Simulation summary

Calculations on substitutional Ni on the La site (Ni_{La}) in hexagonal lanthana (net spin 2 μB at charge -1 and 1 μB at charge -2, in a metastable form at charge -1) with r²SCAN (remark: it has rearranged away from the named sites) yield a mass-weighted displacement ΔQ between the charge states (-1/-2) of 3.42 amu^½ Å and a largest displacement of an atom between the charge states (-1/-2) of 0.32 Å.

Calculations on CH3CH(CH3)OH adsorbed on Mo(110) precovered with 1.7 C6H6 per nm² (1.75 nm² cell) with r2SCAN+rVV10//rev-vdW-DF2 (remark: the same calculation in rev-vdW-DF2 missed its lab check on clean surfaces) yield an adsorption energy (negative if bound) of -0.97 eV.

Calculations on an N atom (bonded to N; one of 2 alike) of gaseous nitrogen (N2) (isolated molecule) with all-electron r2SCAN ΔSCF on r2SCAN+rVV10 geometries yield a core-level N 1s binding-energy shift (relative to N bonded to 3 H in gaseous NH3) of 4.34 eV.

Calculations on (0001)-oriented wurtzite Al0.67Sc0.33N between shorted (110)-oriented tungsten electrodes (8 cation planes thick, ordered alloy with zigzag chains of the rarer cation, bcc W strained to fit the film, abrupt single-domain model, with 1/3 N added for each outermost cation at its top interface, polarized toward the top interface) with RPBE on r2SCAN+rVV10 geometries (remark: not checked against measurements) yield an out-of-plane electric field in the film (negative if it opposes the polarization) of 3.5 MV/cm.

With rev-vdW-DF2, we obtain for an ordered monolayer of the phosphonic acid C12H27O3P (R-PO(OH)2 → RPO3H* + H*, R = dodecyl, H* on a surface anion) on pristine α-Al2O3(1-102) (remark: not checked against measurements; a small difference, which magnifies errors; at one density or more, protons moved, so the layer isn't quite the equation's product) a reaction energy per added molecule (on going from 2.74 to 4.11 per nm², negative if favourable) of -5.0 eV.

Calculations on an O atom (bonded to 2 Ga and 2 Zn; 2.92 Å from the defect) at an O vacancy holding one H (charge +1; as H on metal; the missing O was bonded to 1 Ga and 2 Zn; nearest metals Ga at 1.7 Å, Zn at 1.9 Å, Zn at 3.3 Å, Zn at 3.3 Å and Ga at 3.3 Å) in amorphous Ga-Zn oxide (Ga:Zn = 1:2) with r²SCAN (remark: such values missed their lab check; a learned potential made the glass) yield a quadrupole coupling C_Q of ¹⁷O of -5.08 MHz and a field-gradient asymmetry η of 0.66.

With RPBE, we obtain for Si-site Al at the (111) twin boundary in NiSi (MnP structure type) (one solute atom per 1.14 nm²) (remark: not checked against measurements) a segregation energy from a substitutional site in bulk NiSi (negative if bound) (most stable site) of 0.07 eV.

Calculations on a 180° domain wall of (010) orientation in HfO2 in its polar orthorhombic Pca2_1 structure (with the tetragonal pattern kept and the polar layers in register, strained across the polar axis by 0% along a and +1.5% along b) with LDA on r2SCAN+rVV10 geometries (remark: not checked against measurements; may be far too low, as this method favours a form midway through the step) yield a barrier for the whole wall to move one step (with oxygen staying in its cation tetrahedron) of 61.8 mJ/m².